rupture by HF in an aqueous medium of the germanium-germanium bond in the Ge(GeH<sub>3</sub>)(SiH<sub>3</sub>)(OH)-GeH<sub>3</sub> cluster used to model SiGe, with 3 extra explicit water molecules and 1 M etchant, via a direct route with no adduct, other than the lowest route identified | r2SCAN-D4/SMD//B3LYP-D4 (remark: this method missed its lab check; rough, as a constrained structure stands in for a saddle; ωB97M-V's barriers for Ge and SiGe are far above those from measured etch rates) | Gibbs energy of activation at 25 °C taken as the largest increase from the reactants or any preceding minimum: 135.5 kJ/mol
the aqueous cleavage of the B-O bond of B(OH)2-OSi(OH)3 (a cluster model of borosilicate glass) by H2PO4⁻, 3 further explicit waters, etchant at 1 mol/L, an alternative to the lowest path found, associative path | PBE0-D3(BJ)/SMD//B3LYP-D4 (remark: this method missed its lab check) | Gibbs energy of activation at 25 °C taken as the largest increase from the reactants or any preceding minimum: 48.2 kJ/mol
the aqueous cleavage of the Si-C bond of Si(CH2SiH3)(OH)2-CH2SiH3 (a cluster model of SiC or SiCO) by acid hydrolysis with H3O⁺, 3 further explicit waters, etchant at 1 mol/L, direct path with no adduct | LC-ωPBE-D3(BJ)/SMD//B3LYP-D4 (remark: this method missed its lab check; a lower path may exist; probably too high, as the hydronium must stay beside the bond) | Gibbs energy of activation at 25 °C taken as the largest increase from the reactants or any preceding minimum: 160.7 kJ/mol | lg(k/s⁻¹) per bond from Eyring theory at 25 °C and c(etchant) = 1 mol/L: -15.4
aqueous cleavage of the Si-O bond of Si(OCH3)2(CH2OC(O)(CH2CH2CH3))-OCH3 by OH⁻, 1 M etchant, 3 more waters treated explicitly, associative channel | LC-ωPBE-D3(BJ)/SMD//B3LYP-D4 (remark: this method missed its lab check) | Gibbs energy of activation at 25 °C taken as the largest increase from the reactants or any preceding minimum: 70.5 kJ/mol | lg(k/s⁻¹) per bond from Eyring theory at 25 °C and c(etchant) = 1 mol/L: 0.4
silicon nitride wet-etch step in which aqueous H<sub>3</sub>O⁺ breaks the Si-N bond of the model cluster Si(NHSiH<sub>3</sub>)<sub>2</sub>(NH<sub>2</sub>)-NH<sub>2</sub> by acid hydrolysis, 1 M etchant, 3 more waters treated explicitly, associative channel | PBE0-D3(BJ)/SMD//B3LYP-D4 (remark: this method missed its lab check; the vibrations don't confirm a saddle; ωB97M-V's Si-N barriers are far below those from measured etch rates) | Gibbs energy of activation at 25 °C taken as the largest increase from the reactants or any preceding minimum: 30.2 kJ/mol | lg(k/s⁻¹) per bond from Eyring theory at 25 °C and c(etchant) = 1 mol/L: 7.5
reaction in water in which HF, acting with HCl, cleaves the Si–Ge bond of a Si(GeH<sub>3</sub>)(OH)<sub>2</sub>-GeH<sub>3</sub> cluster used to model SiGe, microsolvated by 3 additional H2O, c(preassociated etchant) = 1 mol/L, associative path | ωB97M-V/C-PCM//B3LYP-D4 (remark: this method missed its lab check; ωB97M-V's barriers for Ge and SiGe are far above those from measured etch rates) | Gibbs energy of activation at 25 °C taken as the largest increase from the reactants or any preceding minimum: 82.1 kJ/mol | log10 of the Eyring rate constant per bond (s⁻¹) at 25 °C and 1 M preassociated etchant: -1.6
H<sub>2</sub>F<sub>3</sub>⁻-induced splitting of the Si–N bond of the water-solvated silicon nitride cluster Si(NHSiH<sub>3</sub>)<sub>2</sub>F-NHSiH<sub>3</sub>, 1 M etchant, 3 more waters treated explicitly, associative channel | ωB97M-V/C-PCM//B3LYP-D4 (remark: this method missed its lab check; ωB97M-V's Si-N barriers are far below those from measured etch rates) | Gibbs energy of activation at 25 °C taken as the largest increase from the reactants or any preceding minimum: 54.9 kJ/mol | lg(k/s⁻¹) per bond from Eyring theory at 25 °C and c(etchant) = 1 mol/L: 3.2
Si-O hydrolysis of Si(OH)<sub>3</sub>-OGa(OH)<sub>2</sub>(H<sub>2</sub>O) (Ga silicate cluster) aided by H<sub>3</sub>PO<sub>4</sub>(aq), 3 extra explicit H2O, [etchant] = 1 M, associative alternative to the lowest pathway found | ωB97M-V/C-PCM//B3LYP-D4 (remark: this method missed its lab check; the metal has fewer neighbors than in many solids, so may react far more easily than its film; the metal may hold too few waters; forms with a further bridge, which can be much lower, were left out) | Gibbs energy of activation at 25 °C taken as the largest increase from the reactants or any preceding minimum: 82.6 kJ/mol
aqueous Si(OSiH<sub>3</sub>)F<sub>2</sub>-OSiH<sub>3</sub> + H<sub>2</sub>PO<sub>4</sub>⁻ reaction (Si–O cleavage, SiO<sub>2</sub> cluster model), associative pathway, second alternative to the lowest one located, 3 additional explicit waters, etchant concentration 1 mol/L | ωB97M-V/C-PCM//B3LYP-D4 (remark: this method missed its lab check) | Gibbs energy of activation at 25 °C taken as the largest increase from the reactants or any preceding minimum: 50.5 kJ/mol
Si-Br hydrolysis (aq., HF-assisted, Si(SiH<sub>3</sub>)<sub>3</sub>-Br cluster for post-halogen-etch Si), 1 M etchant, 3 more waters treated explicitly, associative channel | LC-ωPBE-D3(BJ)/SMD//B3LYP-D4 (remark: this method missed its lab check; rough, as its top isn't a saddle) | Δ‡G at 25 °C (greatest increase from the reactants or any preceding local minimum, counting those off the path): 42.0 kJ/mol | lg(k/s⁻¹) per bond from Eyring theory at 25 °C and c(etchant) = 1 mol/L: 5.4
rupture of the Si–N linkage of Si(NH<sub>2</sub>)<sub>3</sub>–NH<sub>2</sub> (a molecular model of silicon nitride) by HF and H<sub>3</sub>O⁺ acting together in water, associative alternative to the most favorable pathway found, 1 M etchant as a preformed complex, 3 added explicit waters | DLPNO-CCSD(T)/CBS//B3LYP-D4 plus ωB97M-V/SMD solvation (remark: this method missed its lab check; ωB97M-V's Si-N barriers are far below those from measured etch rates) | Gibbs energy of activation at 25 °C taken as the largest increase from the reactants or any preceding minimum: 31.7 kJ/mol
the aqueous cleavage of the Si-N bond of Si(OH)3-NHSiH3 (a cluster model of silicon nitride) by F⁻ with NH4⁺, 3 further explicit waters, etchant at 1 mol/L, its parts already together, associative path | ωB97M-V/SMD//B3LYP-D4 (remark: this method missed its lab check; ωB97M-V's Si-N barriers are far below those from measured etch rates) | Gibbs energy of activation at 25 °C taken as the largest increase from the reactants or any preceding minimum: 38.5 kJ/mol | log10 of the Eyring rate constant per bond (s⁻¹) at 25 °C and 1 M preassociated etchant: 6.0
wet-etch step in which HF and H<sub>3</sub>O⁺ in water jointly break the Si-O bond of the SiO<sub>2</sub> cluster model Si(OSiH<sub>3</sub>)<sub>2</sub>F-OSiH<sub>3</sub>, microsolvated by 3 additional H2O, c(preassociated etchant) = 1 mol/L, associative path | DLPNO-CCSD(T)/CBS//B3LYP-D4 plus ωB97M-V/SMD solvation (remark: this method missed its lab check) | Gibbs energy of activation at 25 °C taken as the largest increase from the reactants or any preceding minimum: 76.2 kJ/mol | log10 of the Eyring rate constant per bond (s⁻¹) at 25 °C and 1 M preassociated etchant: -0.5
Cl⁻-induced W–O bond scission in the WO<sub>3</sub> model cluster WO<sub>2</sub>(OH)-OWO<sub>2</sub>OH in water, 3 additional explicit water molecules, 1 M etchant, pathway in which the metal first binds the incoming group | LC-ωPBE-D3(BJ)/SMD//B3LYP-D4 (remark: this method missed its lab check; the metal has fewer neighbors than in many solids, so may react far more easily than its film; the metal may hold too few waters; ωB97M-V's barriers on metals are below measured ones; forms with a further bridge, which can be much lower, were left out) | Gibbs energy of activation at 25 °C taken as the largest increase from the reactants or any preceding minimum: 42.4 kJ/mol | lg(k/s⁻¹) per bond from Eyring theory at 25 °C and c(etchant) = 1 mol/L: 5.4
aqueous cleavage of the Ga-N bond of Ga(OH)2(H2O)-NHGa(OH)2(H2O) (a cluster model of GaN) by NH2OH (by its O), 3 additional explicit water molecules, 1 M etchant, pathway in which the metal first binds the incoming group | ωB97M-V/C-PCM//B3LYP-D4 (remark: this method missed its lab check; the metal has fewer neighbors than in many solids, so may react far more easily than its film; the metal may hold too few waters; ωB97M-V's barriers on metals are below measured ones; forms with a further bridge, which can be much lower, were left out) | Gibbs energy of activation at 25 °C taken as the largest increase from the reactants or any preceding minimum: 61.0 kJ/mol | lg(k/s⁻¹) per bond from Eyring theory at 25 °C and c(etchant) = 1 mol/L: 2.1
the aqueous cleavage of the Si-N bond of Si(NH2)2(OH)-NH2 (a cluster model of silicon nitride) by water (helped by H3PO4), 3 further explicit waters, etchant at 1 mol/L, a second alternative to the lowest path found, associative path | ωB97M-V/C-PCM//B3LYP-D4 (remark: this method missed its lab check; ωB97M-V's Si-N barriers are far below those from measured etch rates) | Gibbs energy of activation at 25 °C taken as the largest increase from the reactants or any preceding minimum: 36.2 kJ/mol
aqueous cleavage of the Si-H bond of Si-H at a corner of a ten-atom cage cut from silicon and capped with H, as on a (111) face (a cluster model of silicon) by F⁻, 3 extra explicit H2O, [etchant] = 1 M, associative alternative to the lowest pathway found | r2SCAN-D4/SMD//B3LYP-D4 (remark: this method missed its lab check) | Gibbs energy of activation at 25 °C taken as the largest increase from the reactants or any preceding minimum: 132.2 kJ/mol
aqueous cleavage of the Al-O bond of [Al(OH)3-OSi(OH)3]⁻ (a cluster model of a silicate of Al) by F⁻, 3 additional explicit water molecules, 1 M etchant, pathway in which the metal first binds the incoming group | PBE0-D3(BJ)/SMD//B3LYP-D4 (remark: this method missed its lab check; continuum solvation is poor at so high a charge; the metal has fewer neighbors than in many solids, so may react far more easily than its film; the metal may hold too few waters; ωB97M-V's barriers on metals are below measured ones; forms with a further bridge, which can be much lower, were left out) | Gibbs energy of activation at 25 °C taken as the largest increase from the reactants or any preceding minimum: 52.2 kJ/mol | lg(k/s⁻¹) per bond from Eyring theory at 25 °C and c(etchant) = 1 mol/L: 3.7
aq. H<sub>2</sub>O<sub>2</sub> oxidation of SiH<sub>2</sub>(OH)-Ge(SiH<sub>3</sub>)<sub>3</sub> (Si-Ge bond, SiGe cluster model), extra explicit H2O: 3, etchant: 1 mol/L, reaction type: multistep oxidation | ωB97M-V/SMD//B3LYP-D4 (remark: this method missed its lab check; ωB97M-V's barriers for Ge and SiGe are far above those from measured etch rates) | Gibbs energy of activation at 25 °C taken as the largest increase from the reactants or any preceding minimum: 93.6 kJ/mol | lg(k/s⁻¹) per bond from Eyring theory at 25 °C and c(etchant) = 1 mol/L: -3.6 | base-10 logarithm of the second-order rate constant per bond in L/(mol·s) from the Eyring equation at 25 °C and infinite dilution: -3.6
the aqueous cleavage of the Zr-N bond of Zr(OH)3-NH2 (a cluster model of the oxidised surface of a nitride of Zr) by HF2⁻, 3 further explicit waters, etchant at 1 mol/L, a path on which the metal first binds the new group | LC-ωPBE-D3(BJ)/SMD//B3LYP-D4 (remark: this method missed its lab check; the metal has fewer neighbors than in many solids, so may react far more easily than its film; the metal may hold too few waters; ωB97M-V's barriers on metals are below measured ones) | Gibbs energy of activation at 25 °C taken as the largest increase from the reactants or any preceding minimum: 46.8 kJ/mol | lg(k/s⁻¹) per bond from Eyring theory at 25 °C and c(etchant) = 1 mol/L: 4.6
the aqueous cleavage of the Sc-O bond of Sc(OH)2(H2O)-OSc(OH)2(H2O) (a cluster model of Sc2O3) by OH⁻, 3 further explicit waters, etchant at 1 mol/L, hydrolysis | LC-ωPBE-D3(BJ)/SMD//B3LYP-D4 (remark: this method missed its lab check; the metal has fewer neighbors than in many solids, so may react far more easily than its film; the metal may hold too few waters; ωB97M-V's barriers on metals are below measured ones; forms with a further bridge, which can be much lower, were left out) | Gibbs energy of activation at 25 °C taken as the largest increase from the reactants or any preceding minimum: 52.1 kJ/mol | lg(k/s⁻¹) per bond from Eyring theory at 25 °C and c(etchant) = 1 mol/L: 3.7
Si–O bond cleavage in Si(OSiH<sub>3</sub>)F<sub>2</sub>-OSiH<sub>3</sub> (a cluster model of SiO<sub>2</sub>) by H<sub>2</sub>O<sub>2</sub> in aqueous solution with the reagent's O–O bond left intact, 1 M etchant, 3 more waters treated explicitly, associative channel | r2SCAN-D4/SMD//B3LYP-D4 (remark: this method missed its lab check) | Gibbs energy of activation at 25 °C taken as the largest increase from the reactants or any preceding minimum: 69.0 kJ/mol | lg(k/s⁻¹) per bond from Eyring theory at 25 °C and c(etchant) = 1 mol/L: 0.7
aqueous reaction Si(NHSiH<sub>3</sub>)<sub>2</sub>(OH)-NHSiH<sub>3</sub> + F⁻ (Si–N cleavage, SiN_x cluster model), 1 M etchant, 3 more waters treated explicitly, associative channel | LC-ωPBE-D3(BJ)/SMD//B3LYP-D4 (remark: this method missed its lab check; ωB97M-V's Si-N barriers are far below those from measured etch rates) | Gibbs energy of activation at 25 °C taken as the largest increase from the reactants or any preceding minimum: 74.4 kJ/mol | lg(k/s⁻¹) per bond from Eyring theory at 25 °C and c(etchant) = 1 mol/L: -0.2
oxidation of the Si-H bond in the SiGe cluster model Si(GeH<sub>3</sub>)<sub>2</sub>(SiH<sub>3</sub>)-H by aqueous peracetic acid, 3 additional explicit water molecules, 1 M etchant, single-step oxidation | r2SCAN-D4/SMD//B3LYP-D4 (remark: this method missed its lab check; B3LYP-D4 and ωB97M-V disagree, so the saddle may be misplaced) | Gibbs energy of activation at 25 °C taken as the largest increase from the reactants or any preceding minimum: 73.8 kJ/mol | lg(k/s⁻¹) per bond from Eyring theory at 25 °C and c(etchant) = 1 mol/L: -0.1
combined attack by HF(aq) and H<sub>3</sub>O⁺(aq) on the SiON model cluster Si(OSiH<sub>3</sub>)<sub>2</sub>(NH<sub>2</sub>)-OSiH<sub>3</sub> with rupture of the Si–O bond, microsolvated by 3 additional H2O, c(preassociated etchant) = 1 mol/L, associative path | ωB97M-V/C-PCM//B3LYP-D4 (remark: this method missed its lab check; probably overstates the barrier, as another protonated group would leave first) | Gibbs energy of activation at 25 °C taken as the largest increase from the reactants or any preceding minimum: 35.0 kJ/mol | log10 of the Eyring rate constant per bond (s⁻¹) at 25 °C and 1 M preassociated etchant: 6.7
the aqueous cleavage of the Ge-H bond of GeF3-H by F⁻, 3 further explicit waters, etchant at 1 mol/L, associative path | ωB97M-V/C-PCM//B3LYP-D4 (remark: this method missed its lab check; ωB97M-V's barriers for Ge and SiGe are far above those from measured etch rates) | Δ‡G at 25 °C (greatest increase from the reactants or any preceding local minimum, counting those off the path): 101.4 kJ/mol | lg(k/s⁻¹) per bond from Eyring theory at 25 °C and c(etchant) = 1 mol/L: -5.0
the aqueous cleavage of the Y-O bond of YCl2(H2O)-OY(OH)2(H2O) (a cluster model of Y2O3) by OH⁻, 3 further explicit waters, etchant at 1 mol/L, hydrolysis | ωB97M-V/C-PCM//B3LYP-D4 (remark: this method missed its lab check; rough, as its top isn't a saddle; the metal has fewer neighbors than in many solids, so may react far more easily than its film; the metal may hold too few waters; ωB97M-V's barriers on metals are below measured ones; forms with a further bridge, which can be much lower, were left out) | Gibbs energy of activation at 25 °C taken as the largest increase from the reactants or any preceding minimum: 79.7 kJ/mol | lg(k/s⁻¹) per bond from Eyring theory at 25 °C and c(etchant) = 1 mol/L: -1.2
hydrolysis of the Ge–Si bond in the SiGe cluster model GeH(SiH<sub>3</sub>)(OH)-SiH<sub>3</sub> by H2O in aqueous solution, alternative direct route with no adduct rather than the lowest route found, in neat water with 3 additional explicit waters | ωB97M-V/SMD//B3LYP-D4 (remark: this method missed its lab check; rough, as a constrained structure stands in for a saddle; ωB97M-V's barriers for Ge and SiGe are far above those from measured etch rates) | Gibbs energy of activation at 25 °C taken as the largest increase from the reactants or any preceding minimum: 169.0 kJ/mol
Si–Sn bond cleavage in SiF<sub>3</sub>-SnH<sub>3</sub> (a cluster model of SiGeSn) by HF in aqueous solution, 3 extra explicit H2O, [etchant] = 1 M, associative alternative to the lowest pathway found | LC-ωPBE-D3(BJ)/SMD//B3LYP-D4 (remark: this method missed its lab check) | Gibbs energy of activation at 25 °C taken as the largest increase from the reactants or any preceding minimum: 83.6 kJ/mol
the aqueous cleavage of the Ge-O bond of Ge(OH)3-OSiH3 (a cluster model of SiGe's oxide) by Cl⁻, 3 further explicit waters, etchant at 1 mol/L, associative path | ωB97M-V/SMD//B3LYP-D4 (remark: this method missed its lab check) | Gibbs energy of activation at 25 °C taken as the largest increase from the reactants or any preceding minimum: 80.0 kJ/mol | lg(k/s⁻¹) per bond from Eyring theory at 25 °C and c(etchant) = 1 mol/L: -1.2 | base-10 logarithm of the second-order rate constant per bond in L/(mol·s) from the Eyring equation at 25 °C and infinite dilution: -1.2
attack of OH⁻ in water that splits the Si–O bond of the anionic borosilicate glass model cluster [SiF<sub>3</sub>–OB(OH)<sub>3</sub>]⁻, 1 M etchant, 3 more waters treated explicitly, associative channel | r2SCAN-D4/SMD//B3LYP-D4 (remark: this method missed its lab check; continuum solvation is poor at so high a charge) | Gibbs energy of activation at 25 °C taken as the largest increase from the reactants or any preceding minimum: 52.9 kJ/mol | lg(k/s⁻¹) per bond from Eyring theory at 25 °C and c(etchant) = 1 mol/L: 3.5
rupture by HF in an aqueous medium of the germanium-germanium bond in the Ge(SiH<sub>3</sub>)<sub>2</sub>(OH)-GeH<sub>3</sub> cluster used to model SiGe, with 3 extra explicit water molecules and 1 M etchant, via a direct route with no adduct, other than the lowest route identified | ωB97M-V/SMD//B3LYP-D4 (remark: this method missed its lab check; ωB97M-V's barriers for Ge and SiGe are far above those from measured etch rates) | Gibbs energy of activation at 25 °C taken as the largest increase from the reactants or any preceding minimum: 140.3 kJ/mol